Relaxed structures from a DFT study of interstitial He at the C core of the basal 30° Shockley partial in SiC (P63mc)

They can include metastable forms and reference structures, such as a clean host or a free molecule. Learned potentials proposed many of the starting structures, and made any amorphous part.

The defect in the dipole's cell (C448HeSi448, charge -1, net moment 1 μB), relaxed in r2SCAN:
897
Lattice="19.1785 -20.1684 -0.681 18.2296 20.1684 0.7312 0 0 12.3107" pbc="T T T"
Si 11.885 0.254 0.049
Si 20.819 -2.2 0.132
C 15.429 -0.333 0.075
C 17.266 -17.958 0.192
Si 20.831 -17.332 0.196
C 20.883 -15.441 0.25
C 20.898 -5.354 0.241
Si 19.106 -4.729 0.228
C 19.055 -2.835 0.157
C 24.432 -2.801 0.184
Si 15.503 -2.222 0.186
Si 26.208 -2.138 0.196
C 15.55 -15.435 0.285
Si 19.111 -14.809 0.26
C 19.139 -12.914 0.29
C 24.501 -12.928 0.315
Si 15.584 -12.29 0.324
Si 20.925 -12.291 0.292
C 15.593 -10.407 0.323
C 20.932 -10.399 0.302
Si 17.37 -9.774 0.301
Si 22.714 -9.764 0.324
C 17.365 -7.882 0.283
C 22.707 -7.862 0.317
Si 15.585 -7.264 0.297
Si 20.919 -7.245 0.283
C 15.57 -5.381 0.268
Si 13.789 -4.764 0.306
Si 24.473 -4.697 0.278
C 13.763 -2.876 0.265
Si 10.264 -2.332 0.348
C 13.805 -12.905 0.364
C 10.257 -10.394 0.426
C 26.288 -10.405 0.385
Si 12.037 -9.777 0.374
C 12.035 -7.899 0.354
Si 10.252 -7.292 0.413
Si 26.285 -7.213 0.392
C 10.249 -5.43 0.414
C 26.281 -5.3 0.358
Si 28.071 -9.77 0.452
C 28.066 -7.856 0.477
Si 8.483 -4.785 0.499
Si 29.895 -4.7 0.543
C 8.49 -2.909 0.543
C 31.672 -5.351 0.597
C 29.939 -2.802 0.603
Si 8.67 0.227 0.637
C 3.211 -2.847 0.665
Si 4.99 -2.221 0.651
Si 31.752 -2.193 0.69
C 5.041 -0.327 0.744
C 31.878 -0.298 0.837
Si 3.308 0.312 0.774
Si 35.417 0.32 0.838
Si 30.141 0.343 0.91
C 3.416 2.204 0.874
Si 7.052 2.778 0.943
C 8.849 2.107 0.997
C 30.201 2.241 1.025
Si 33.737 2.845 0.961
C 7.09 4.681 0.998
Si 5.304 5.334 0.966
Si 7.113 7.857 1.042
Si 28.479 2.971 1.141
Si 10.701 5.293 1.125
Si 32.016 5.374 1.069
C 10.691 7.212 1.125
C 28.49 4.826 1.162
Si 26.709 5.42 1.24
C 26.708 7.296 1.231
Si 12.473 7.852 1.207
Si 28.487 7.904 1.172
C 12.465 9.754 1.217
Si 24.927 10.399 1.227
C 24.928 12.279 1.223
Si 12.472 12.921 1.248
C 24.999 2.251 1.315
Si 12.537 2.793 1.347
C 12.505 4.691 1.254
C 23.183 4.752 1.322
Si 16.077 5.348 1.329
Si 21.404 5.372 1.342
C 16.053 7.246 1.284
C 21.384 7.264 1.309
Si 17.828 7.875 1.305
Si 23.154 7.896 1.284
C 17.818 9.765 1.293
C 23.149 9.775 1.266
Si 14.249 10.389 1.262
Si 19.597 10.398 1.292
C 14.253 12.29 1.282
C 19.603 12.291 1.3
Si 17.827 12.914 1.309
Si 23.158 12.909 1.27
C 17.851 14.804 1.34
C 23.171 14.789 1.3
Si 16.08 15.437 1.339
Si 21.408 15.43 1.337
Si 25.074 0.352 1.436
C 14.356 2.191 1.415
C 19.71 2.215 1.428
Si 17.92 2.835 1.427
Si 23.224 2.864 1.371
C 17.867 4.726 1.359
C 16.129 17.333 1.401
Si 17.919 17.963 1.418
C 23.344 -0.298 1.526
Si 19.809 0.319 1.536
C 17.995 19.858 1.497
C 12.74 -0.356 1.644
C 18.064 -0.322 1.577
Si 14.486 0.294 1.578
C 19.926 -17.959 1.721
Si 18.164 -17.329 1.739
C 16.398 -2.847 1.731
C 21.731 -2.823 1.694
Si 18.151 -2.21 1.685
Si 23.501 -2.182 1.688
C 18.213 -15.44 1.794
Si 16.445 -14.806 1.824
Si 21.791 -14.815 1.798
C 21.817 -12.916 1.829
Si 18.251 -12.291 1.834
C 18.26 -10.403 1.839
Si 20.038 -9.769 1.838
C 14.7 -7.888 1.844
C 20.031 -7.873 1.824
Si 18.248 -7.253 1.815
C 18.228 -5.366 1.779
C 23.582 -5.335 1.819
Si 16.442 -4.739 1.791
Si 21.782 -4.719 1.774
C 27.207 -2.722 1.816
Si 12.843 -2.243 1.789
C 16.47 -12.914 1.854
Si 12.923 -12.276 1.913
Si 23.607 -12.297 1.851
C 12.928 -10.4 1.906
C 23.61 -10.398 1.869
Si 14.704 -9.774 1.866
Si 25.394 -9.762 1.914
C 25.388 -7.849 1.92
Si 12.92 -7.274 1.88
Si 23.598 -7.232 1.861
C 12.909 -5.399 1.861
Si 11.132 -4.78 1.927
Si 27.191 -4.656 1.903
C 11.108 -2.901 1.913
Si 9.364 -9.774 1.975
C 9.362 -7.901 1.962
Si 7.59 -7.274 2.022
Si 28.965 -7.226 2.034
C 7.596 -5.402 2.045
C 28.975 -5.319 2.051
Si 5.837 -4.749 2.105
Si 7.649 -2.246 2.119
Si 29.051 -2.16 2.144
Si 32.581 -4.724 2.16
C 5.864 -2.862 2.161
C 32.63 -2.826 2.228
Si 2.345 -2.209 2.217
C 7.734 -0.361 2.19
Si 34.43 -2.202 2.267
C 2.411 -0.314 2.297
Si 0.662 0.318 2.318
Si 5.99 0.287 2.272
Si 27.635 0.549 2.347
C 34.517 -0.307 2.366
Si 32.76 0.328 2.402
C 6.113 2.177 2.446
Si 4.341 2.82 2.431
C 29.273 -0.294 2.455
C 32.843 2.218 2.496
C 4.39 4.715 2.488
Si 9.796 2.714 2.619
Si 31.091 2.861 2.566
C 9.795 4.643 2.627
C 31.124 4.749 2.614
Si 8.005 5.302 2.561
C 8.008 7.219 2.586
C 27.62 2.368 2.705
Si 29.369 5.418 2.694
C 29.376 7.294 2.703
Si 9.793 7.846 2.654
C 9.787 9.754 2.68
Si 11.569 10.391 2.746
Si 25.852 2.917 2.824
C 25.827 4.79 2.797
Si 13.394 5.327 2.802
Si 24.054 5.397 2.844
C 13.376 7.231 2.762
C 24.043 7.281 2.82
Si 15.154 7.864 2.811
Si 20.493 7.884 2.846
Si 25.817 7.904 2.777
C 15.144 9.759 2.807
C 20.486 9.77 2.83
C 25.815 9.776 2.758
Si 16.925 10.393 2.829
Si 22.262 10.403 2.81
C 11.569 12.3 2.772
C 16.931 12.29 2.843
C 22.267 12.29 2.812
Si 15.152 12.914 2.831
Si 20.496 12.915 2.84
C 11.635 2.158 2.878
C 22.358 2.229 2.93
Si 15.238 2.82 2.95
C 15.192 4.713 2.868
C 20.528 4.735 2.893
Si 18.745 5.36 2.89
C 18.722 7.255 2.85
C 15.177 14.807 2.863
C 20.515 14.8 2.871
Si 18.749 15.435 2.889
C 18.791 17.329 2.946
C 26.055 -0.248 2.99
Si 22.447 0.334 3.046
C 17.041 2.205 2.975
Si 20.578 2.847 2.952
C 15.401 -0.333 3.135
C 20.703 -0.312 3.093
Si 17.146 0.309 3.092
C 19.052 -2.835 3.238
Si 20.815 -2.2 3.212
Si 11.81 0.264 3.161
C 17.266 -17.958 3.269
Si 20.834 -17.334 3.272
C 20.885 -15.443 3.327
Si 19.112 -14.81 3.337
C 15.564 -5.377 3.344
C 20.897 -5.355 3.32
Si 19.104 -4.729 3.307
C 13.741 -2.865 3.33
C 24.449 -2.788 3.261
Si 15.487 -2.221 3.257
Si 26.236 -2.119 3.28
C 15.551 -15.435 3.362
C 13.806 -12.905 3.441
C 19.14 -12.914 3.368
C 24.499 -12.926 3.392
Si 15.584 -12.288 3.401
Si 20.925 -12.291 3.369
C 15.593 -10.405 3.4
C 20.932 -10.399 3.38
Si 17.369 -9.772 3.378
Si 22.714 -9.765 3.401
C 12.034 -7.894 3.431
C 17.363 -7.88 3.36
C 22.706 -7.863 3.395
Si 15.582 -7.26 3.374
Si 20.918 -7.245 3.361
C 26.283 -5.3 3.434
Si 13.78 -4.754 3.38
Si 24.479 -4.691 3.355
C 10.257 -10.391 3.505
C 26.288 -10.404 3.462
Si 12.036 -9.773 3.451
Si 28.071 -9.77 3.529
Si 10.254 -7.28 3.485
Si 26.285 -7.213 3.469
C 10.252 -5.413 3.486
Si 10.241 -2.29 3.499
C 10.233 -0.493 3.465
C 28.067 -7.856 3.554
Si 8.481 -4.779 3.579
Si 29.893 -4.701 3.626
C 8.48 -2.911 3.633
C 31.671 -5.352 3.675
C 3.217 -2.845 3.739
C 29.935 -2.804 3.694
Si 5 -2.221 3.721
Si 31.747 -2.188 3.775
C 5.07 -0.327 3.798
Si 8.65 0.242 3.789
Si 3.324 0.311 3.84
C 31.858 -0.294 3.933
Si 35.42 0.32 3.916
C 3.422 2.202 3.949
Si 30.101 0.351 4.005
Si 7.045 2.789 4.021
Si 33.738 2.845 4.038
Si 5.302 5.338 4.043
C 8.824 2.13 4.082
C 30.204 2.239 4.109
C 7.083 4.69 4.076
Si 32.017 5.374 4.146
Si 7.112 7.857 4.119
Si 28.474 2.927 4.228
C 28.486 4.802 4.244
Si 10.698 5.291 4.2
C 10.69 7.211 4.202
Si 28.487 7.907 4.25
C 12.503 4.689 4.333
Si 26.712 5.415 4.318
C 26.709 7.294 4.309
Si 12.472 7.849 4.285
C 12.464 9.753 4.294
C 23.15 9.776 4.343
Si 14.248 10.388 4.34
Si 24.927 10.401 4.304
C 24.929 12.281 4.299
Si 12.472 12.921 4.326
Si 23.16 12.91 4.346
C 24.999 2.261 4.389
Si 12.531 2.79 4.423
Si 23.225 2.865 4.446
C 17.865 4.724 4.437
C 23.183 4.753 4.399
Si 16.074 5.346 4.406
Si 21.405 5.373 4.419
C 16.052 7.244 4.362
C 21.384 7.264 4.387
Si 17.827 7.874 4.382
Si 23.154 7.897 4.361
C 17.818 9.764 4.37
Si 19.596 10.398 4.37
C 14.252 12.29 4.36
C 19.603 12.291 4.378
Si 17.827 12.914 4.387
C 17.851 14.803 4.418
C 23.174 14.791 4.375
Si 16.081 15.437 4.417
Si 21.411 15.432 4.413
Si 25.113 0.369 4.497
C 14.354 2.191 4.495
C 19.706 2.214 4.506
Si 17.915 2.833 4.505
C 16.13 17.332 4.478
Si 17.921 17.963 4.496
C 23.365 -0.29 4.586
Si 19.797 0.318 4.614
C 17.998 19.858 4.576
C 12.785 -0.357 4.725
C 18.044 -0.321 4.655
Si 14.497 0.293 4.66
C 19.93 -17.961 4.798
Si 18.166 -17.331 4.817
C 16.383 -2.843 4.808
C 21.736 -2.821 4.769
Si 18.141 -2.21 4.762
Si 23.506 -2.175 4.761
C 18.214 -15.441 4.871
Si 16.445 -14.806 4.902
Si 21.79 -14.814 4.876
C 16.47 -12.913 4.932
C 21.816 -12.915 4.906
Si 18.251 -12.29 4.912
Si 23.606 -12.295 4.929
C 18.259 -10.402 4.917
C 23.609 -10.397 4.947
Si 14.705 -9.774 4.943
Si 20.038 -9.768 4.916
C 14.702 -7.89 4.922
C 20.029 -7.872 4.902
Si 18.245 -7.252 4.893
Si 23.598 -7.231 4.937
C 12.918 -5.406 4.94
C 18.222 -5.364 4.856
C 23.583 -5.336 4.893
Si 16.434 -4.736 4.868
Si 21.784 -4.717 4.851
C 27.198 -2.732 4.897
Si 12.843 -2.242 4.869
Si 12.924 -12.274 4.99
C 12.928 -10.398 4.983
Si 25.394 -9.761 4.991
C 9.366 -7.89 5.039
C 25.388 -7.848 4.997
Si 12.924 -7.275 4.958
Si 11.142 -4.798 5.01
Si 27.188 -4.659 4.982
C 11.13 -2.954 5.005
Si 9.366 -9.768 5.052
Si 7.59 -7.273 5.099
Si 28.965 -7.227 5.112
C 7.593 -5.404 5.123
C 28.973 -5.323 5.13
Si 5.834 -4.751 5.182
Si 32.582 -4.725 5.237
C 5.853 -2.865 5.241
Si 7.627 -2.247 5.195
Si 29.022 -2.149 5.223
C 32.635 -2.829 5.303
Si 2.354 -2.209 5.294
Si 34.432 -2.202 5.343
C 7.659 -0.359 5.28
C 2.43 -0.314 5.373
C 34.524 -0.307 5.441
Si 0.672 0.316 5.395
Si 5.954 0.296 5.359
C 29.161 -0.264 5.515
Si 32.772 0.33 5.471
C 6.102 2.186 5.524
Si 4.336 2.826 5.509
C 32.846 2.22 5.573
Si 31.095 2.863 5.64
C 4.387 4.719 5.566
Si 8.002 5.307 5.638
Si 9.785 2.726 5.689
C 9.793 4.651 5.705
C 31.126 4.75 5.691
C 8.007 7.222 5.664
Si 9.793 7.846 5.731
C 27.591 2.372 5.778
Si 29.371 5.421 5.763
C 13.374 7.229 5.841
C 29.377 7.296 5.777
C 9.787 9.755 5.758
C 25.817 9.779 5.835
Si 11.569 10.39 5.824
Si 25.837 2.928 5.899
C 15.189 4.711 5.948
C 25.822 4.797 5.877
Si 13.39 5.322 5.882
Si 24.051 5.401 5.922
C 18.722 7.254 5.927
C 24.042 7.284 5.898
Si 15.153 7.863 5.889
Si 20.494 7.884 5.923
Si 25.818 7.905 5.853
C 15.143 9.758 5.885
C 20.486 9.77 5.907
Si 16.925 10.393 5.907
Si 22.263 10.403 5.887
C 11.569 12.299 5.85
C 16.931 12.29 5.92
C 22.268 12.291 5.889
Si 15.153 12.913 5.909
Si 20.496 12.916 5.917
C 15.178 14.806 5.94
C 20.517 14.802 5.948
C 25.948 -0.286 6.046
C 11.623 2.154 5.956
C 22.362 2.229 6.006
Si 15.232 2.818 6.029
Si 20.579 2.846 6.028
C 20.529 4.735 5.97
Si 18.746 5.359 5.967
Si 18.75 15.436 5.966
C 18.796 17.33 6.024
Si 22.458 0.334 6.112
Si 27.59 0.553 6.141
C 17.036 2.205 6.056
C 15.385 -0.331 6.234
C 20.71 -0.312 6.164
Si 11.798 0.256 6.194
Si 17.136 0.309 6.18
C 17.267 -17.958 6.347
C 19.054 -2.835 6.311
C 24.433 -2.801 6.339
Si 15.479 -2.218 6.342
Si 20.817 -2.2 6.286
Si 20.835 -17.335 6.351
C 15.55 -15.436 6.44
C 20.885 -15.443 6.405
Si 19.113 -14.81 6.415
C 19.14 -12.914 6.446
Si 20.925 -12.291 6.447
C 17.361 -7.879 6.438
Si 20.918 -7.245 6.438
C 15.559 -5.374 6.423
C 20.898 -5.354 6.396
Si 19.105 -4.729 6.382
Si 24.473 -4.697 6.433
C 13.73 -2.857 6.421
Si 26.208 -2.138 6.351
C 10.191 -0.515 6.351
C 13.805 -12.905 6.519
C 24.498 -12.924 6.47
Si 15.584 -12.288 6.479
C 15.592 -10.404 6.478
C 20.932 -10.399 6.457
C 26.287 -10.403 6.54
Si 12.036 -9.772 6.529
Si 17.368 -9.771 6.456
Si 22.714 -9.764 6.479
C 12.033 -7.892 6.509
C 22.706 -7.862 6.472
Si 15.58 -7.258 6.452
Si 26.285 -7.213 6.547
C 26.281 -5.3 6.514
Si 13.774 -4.748 6.462
Si 10.228 -2.306 6.538
C 10.257 -10.392 6.581
Si 28.071 -9.77 6.607
C 28.066 -7.856 6.633
Si 10.254 -7.276 6.568
C 10.25 -5.405 6.574
Si 8.476 -4.781 6.655
Si 29.895 -4.7 6.699
C 8.47 -2.915 6.705
C 31.672 -5.351 6.752
C 3.22 -2.844 6.821
C 29.939 -2.803 6.759
Si 5.004 -2.221 6.804
Si 31.752 -2.193 6.845
Si 8.611 0.245 6.805
C 5.08 -0.326 6.9
Si 3.33 0.31 6.929
C 31.878 -0.298 6.992
Si 35.419 0.32 6.993
C 3.423 2.202 7.029
Si 30.141 0.343 7.065
Si 7.042 2.794 7.096
Si 33.738 2.844 7.116
Si 5.3 5.34 7.121
C 8.818 2.134 7.152
C 30.201 2.241 7.18
C 7.082 4.693 7.154
Si 32.016 5.374 7.224
Si 7.111 7.859 7.196
Si 28.479 2.971 7.297
C 28.49 4.826 7.318
Si 10.697 5.293 7.277
C 10.69 7.212 7.28
Si 28.488 7.905 7.327
C 12.497 4.681 7.415
Si 26.71 5.421 7.395
C 16.053 7.245 7.439
C 26.708 7.297 7.386
Si 12.472 7.851 7.362
Si 23.154 7.897 7.439
C 12.464 9.753 7.372
C 17.818 9.764 7.448
C 23.15 9.776 7.421
Si 14.248 10.388 7.417
Si 19.597 10.399 7.448
Si 24.927 10.401 7.382
C 14.253 12.29 7.437
C 24.929 12.281 7.377
Si 12.472 12.921 7.404
Si 23.16 12.911 7.424
C 24.999 2.251 7.47
Si 12.519 2.775 7.511
Si 23.224 2.864 7.526
C 17.867 4.725 7.513
C 23.183 4.752 7.477
Si 16.076 5.347 7.482
Si 21.404 5.372 7.497
C 21.385 7.264 7.464
Si 17.828 7.875 7.459
C 19.603 12.292 7.455
Si 17.828 12.914 7.464
C 17.851 14.804 7.495
C 23.175 14.792 7.455
Si 16.081 15.437 7.494
Si 21.412 15.432 7.492
Si 25.074 0.352 7.591
C 14.344 2.188 7.577
C 19.709 2.215 7.582
Si 17.918 2.835 7.58
C 16.13 17.333 7.556
Si 17.921 17.963 7.573
C 18.059 -0.323 7.724
C 23.345 -0.298 7.68
Si 19.806 0.319 7.686
C 17.998 19.858 7.651
C 21.732 -2.824 7.848
Si 18.147 -2.211 7.836
Si 23.501 -2.183 7.843
Si 14.451 0.293 7.755
C 19.928 -17.96 7.876
Si 18.165 -17.33 7.894
C 18.213 -15.44 7.949
C 18.226 -5.366 7.933
Si 16.439 -4.738 7.944
Si 21.782 -4.719 7.929
C 16.393 -2.847 7.88
C 12.683 -0.346 7.861
Si 16.445 -14.806 7.979
Si 21.79 -14.815 7.954
C 16.47 -12.914 8.009
C 21.817 -12.916 7.984
Si 18.251 -12.29 7.989
Si 23.605 -12.294 8.007
C 18.26 -10.403 7.994
C 23.609 -10.396 8.025
Si 14.703 -9.772 8.021
Si 20.038 -9.768 7.993
C 14.696 -7.884 8
C 20.031 -7.872 7.979
Si 12.915 -7.267 8.036
Si 18.247 -7.253 7.97
Si 23.598 -7.231 8.016
C 12.899 -5.387 8.02
C 23.582 -5.335 7.974
C 27.207 -2.722 7.971
Si 12.824 -2.23 7.963
Si 12.923 -12.275 8.068
C 12.928 -10.399 8.06
Si 9.365 -9.772 8.128
Si 25.394 -9.761 8.07
C 9.363 -7.898 8.114
C 25.388 -7.849 8.075
Si 11.119 -4.764 8.105
Si 27.191 -4.656 8.059
C 11.078 -2.867 8.125
Si 7.589 -7.275 8.178
Si 28.965 -7.225 8.189
C 7.595 -5.404 8.204
C 28.975 -5.319 8.206
Si 5.837 -4.749 8.263
Si 32.581 -4.724 8.315
C 5.866 -2.859 8.325
Si 7.653 -2.252 8.284
Si 29.051 -2.161 8.299
He 10.157 0.465 8.307
C 32.63 -2.826 8.383
Si 2.349 -2.209 8.371
Si 34.43 -2.202 8.422
C 7.766 -0.359 8.398
C 2.418 -0.314 8.448
C 34.517 -0.307 8.52
Si 0.666 0.318 8.471
Si 6.003 0.288 8.453
Si 27.635 0.549 8.502
C 29.273 -0.294 8.61
Si 32.76 0.328 8.557
C 6.112 2.18 8.605
Si 4.339 2.821 8.588
C 4.389 4.716 8.645
C 32.843 2.218 8.651
Si 31.091 2.861 8.721
Si 7.997 5.311 8.717
C 8.006 7.224 8.742
Si 9.775 2.748 8.784
C 9.79 4.657 8.787
C 31.124 4.749 8.769
Si 29.369 5.418 8.849
Si 9.793 7.847 8.809
C 9.787 9.755 8.836
C 27.62 2.368 8.86
C 13.376 7.231 8.916
C 29.376 7.294 8.858
Si 25.818 7.904 8.932
C 25.815 9.777 8.913
Si 11.569 10.391 8.901
C 11.569 12.3 8.928
Si 25.852 2.917 8.979
C 15.193 4.713 9.023
C 20.529 4.735 9.048
C 25.827 4.79 8.952
Si 13.395 5.327 8.955
Si 18.746 5.36 9.044
Si 24.054 5.397 8.999
C 18.722 7.255 9.005
C 24.043 7.281 8.976
Si 15.154 7.864 8.966
Si 20.494 7.884 9.001
C 15.144 9.759 8.962
C 20.486 9.77 8.985
Si 16.925 10.393 8.984
Si 22.262 10.403 8.964
C 16.931 12.29 8.998
C 22.267 12.29 8.966
Si 15.152 12.914 8.986
Si 20.496 12.915 8.994
C 15.177 14.807 9.017
C 20.516 14.801 9.025
Si 18.749 15.435 9.043
C 26.055 -0.248 9.145
C 11.621 2.149 9.071
C 17.043 2.205 9.129
C 22.359 2.229 9.084
Si 15.24 2.82 9.103
Si 20.578 2.847 9.106
C 18.793 17.329 9.101
C 20.703 -0.312 9.244
Si 17.156 0.309 9.242
Si 22.447 0.334 9.199
C 15.417 -0.335 9.285
C 17.266 -17.957 9.424
Si 20.832 -17.333 9.428
C 19.053 -2.835 9.389
C 24.449 -2.788 9.416
Si 15.495 -2.223 9.41
Si 20.815 -2.2 9.365
Si 26.236 -2.119 9.435
C 15.551 -15.435 9.517
C 20.884 -15.442 9.483
Si 19.112 -14.81 9.493
C 19.139 -12.914 9.523
C 24.498 -12.924 9.548
Si 20.925 -12.291 9.524
C 20.932 -10.399 9.535
Si 17.369 -9.773 9.533
C 17.364 -7.881 9.514
Si 15.583 -7.262 9.529
Si 20.918 -7.245 9.516
C 15.567 -5.379 9.499
C 20.897 -5.355 9.475
Si 13.785 -4.76 9.535
Si 19.105 -4.73 9.46
Si 24.479 -4.691 9.51
C 13.751 -2.872 9.484
Si 11.83 0.249 9.488
C 13.806 -12.905 9.596
Si 15.584 -12.289 9.555
C 15.593 -10.406 9.554
C 26.287 -10.404 9.618
Si 12.037 -9.776 9.605
Si 22.714 -9.765 9.557
C 12.034 -7.897 9.586
C 22.706 -7.863 9.55
Si 10.251 -7.29 9.64
Si 26.285 -7.213 9.624
C 10.247 -5.426 9.648
C 26.283 -5.3 9.59
C 10.256 -10.392 9.659
Si 28.071 -9.77 9.684
C 28.067 -7.856 9.71
Si 8.478 -4.788 9.741
C 31.671 -5.351 9.83
Si 29.893 -4.701 9.781
C 8.475 -2.915 9.807
C 29.935 -2.804 9.849
Si 10.236 -2.316 9.76
C 3.214 -2.845 9.896
Si 4.995 -2.221 9.88
Si 31.747 -2.188 9.93
C 5.062 -0.326 9.962
Si 3.318 0.311 9.997
Si 8.582 0.253 10.035
C 31.858 -0.294 10.088
Si 35.42 0.32 10.07
C 3.42 2.203 10.106
Si 30.101 0.351 10.16
C 8.811 2.137 10.246
Si 7.033 2.799 10.181
Si 33.738 2.845 10.193
C 7.08 4.695 10.233
Si 5.298 5.341 10.2
C 30.204 2.239 10.264
Si 32.017 5.374 10.301
Si 7.111 7.858 10.275
C 10.226 -0.505 10.366
Si 28.474 2.927 10.384
C 28.485 4.802 10.399
Si 10.702 5.298 10.358
C 10.692 7.214 10.358
Si 12.474 7.852 10.439
Si 28.487 7.906 10.404
C 12.465 9.754 10.449
C 24.999 2.26 10.544
C 12.508 4.696 10.49
Si 26.712 5.415 10.473
C 16.053 7.246 10.517
C 21.384 7.264 10.542
C 26.709 7.293 10.464
Si 17.828 7.875 10.537
Si 23.153 7.897 10.516
C 17.818 9.765 10.525
C 23.149 9.775 10.498
Si 14.249 10.389 10.495
Si 19.597 10.398 10.525
Si 24.927 10.4 10.46
C 14.253 12.291 10.515
C 19.603 12.291 10.533
C 24.928 12.28 10.455
Si 12.472 12.921 10.481
Si 17.828 12.914 10.541
Si 23.159 12.909 10.501
C 23.172 14.791 10.531
Si 12.544 2.802 10.584
Si 23.225 2.865 10.601
C 17.867 4.725 10.591
C 23.182 4.753 10.554
Si 16.077 5.347 10.56
Si 21.404 5.372 10.574
C 17.851 14.804 10.572
Si 16.081 15.437 10.572
Si 21.409 15.431 10.569
C 16.13 17.332 10.632
Si 17.92 17.963 10.65
C 23.364 -0.29 10.741
Si 25.113 0.369 10.652
C 14.367 2.191 10.651
C 19.71 2.215 10.66
Si 17.919 2.834 10.658
C 17.997 19.858 10.728
C 18.056 -0.321 10.805
Si 14.554 0.294 10.818
Si 19.804 0.319 10.766
C 21.735 -2.821 10.923
Si 18.149 -2.21 10.915
Si 23.506 -2.175 10.915
C 12.872 -0.379 10.917
C 19.927 -17.96 10.954
Si 18.164 -17.33 10.972
C 18.213 -15.44 11.027
Si 21.788 -14.813 11.032
Si 18.247 -7.254 11.048
C 18.226 -5.366 11.011
C 23.583 -5.336 11.048
Si 16.44 -4.74 11.022
Si 21.784 -4.717 11.006
C 16.394 -2.847 10.96
Si 12.882 -2.272 11.036
Si 16.444 -14.806 11.057
C 16.469 -12.914 11.087
C 21.816 -12.914 11.062
Si 12.924 -12.276 11.145
Si 18.251 -12.291 11.067
Si 23.606 -12.296 11.085
C 12.929 -10.4 11.137
C 18.259 -10.403 11.072
C 23.61 -10.397 11.103
Si 14.708 -9.779 11.098
Si 20.038 -9.769 11.071
Si 25.394 -9.762 11.148
C 14.708 -7.898 11.078
C 20.031 -7.873 11.057
Si 12.931 -7.289 11.114
Si 23.598 -7.231 11.092
C 12.931 -5.426 11.096
Si 27.188 -4.659 11.137
C 27.197 -2.732 11.052
Si 9.364 -9.774 11.207
C 9.363 -7.899 11.193
C 25.388 -7.848 11.153
Si 11.155 -4.843 11.171
C 11.174 -3.016 11.176
Si 7.589 -7.277 11.256
Si 28.965 -7.227 11.267
C 7.59 -5.406 11.282
C 28.973 -5.323 11.285
Si 5.829 -4.755 11.34
Si 32.582 -4.725 11.392
C 5.841 -2.87 11.402
Si 7.606 -2.251 11.365
Si 2.348 -2.209 11.45
Si 29.021 -2.149 11.378
C 32.635 -2.829 11.458
Si 34.432 -2.202 11.498
C 7.61 -0.361 11.481
C 2.418 -0.314 11.525
Si 0.665 0.317 11.549
Si 5.923 0.299 11.535
C 34.524 -0.307 11.595
Si 32.772 0.33 11.626
C 29.161 -0.264 11.671
C 6.096 2.186 11.684
C 32.846 2.22 11.728
Si 4.331 2.829 11.668
C 4.386 4.72 11.723
Si 9.802 2.728 11.849
Si 31.095 2.863 11.795
C 31.126 4.75 11.846
Si 8.004 5.305 11.794
C 8.009 7.221 11.819
C 27.591 2.372 11.933
C 9.799 4.649 11.861
Si 29.371 5.42 11.918
C 29.377 7.295 11.932
Si 9.794 7.847 11.888
C 9.787 9.755 11.913
C 25.821 4.797 12.032
Si 13.398 5.331 12.036
C 13.377 7.234 11.995
Si 15.155 7.865 12.044
Si 25.817 7.903 12.009
C 15.145 9.759 12.04
C 25.815 9.776 11.991
Si 11.569 10.391 11.979
Si 22.263 10.403 12.042
C 11.569 12.3 12.006
C 22.267 12.29 12.044
C 10.254 -0.53 12.078
C 11.647 2.151 12.11
Si 25.837 2.928 12.054
C 15.195 4.715 12.102
C 20.53 4.735 12.125
Si 18.746 5.359 12.122
Si 24.051 5.4 12.077
C 18.722 7.255 12.083
C 24.041 7.283 12.053
Si 20.494 7.884 12.079
C 20.486 9.77 12.063
Si 16.926 10.393 12.062
C 16.932 12.29 12.075
Si 15.153 12.914 12.064
Si 20.496 12.915 12.072
C 15.178 14.806 12.095
C 20.515 14.801 12.103
Si 18.749 15.436 12.121
C 25.948 -0.286 12.201
C 17.046 2.206 12.21
C 22.362 2.229 12.162
Si 15.245 2.823 12.183
Si 20.58 2.846 12.184
C 18.792 17.33 12.179
C 20.711 -0.312 12.321
Si 17.163 0.31 12.335
Si 22.459 0.335 12.269
Si 27.589 0.553 12.296
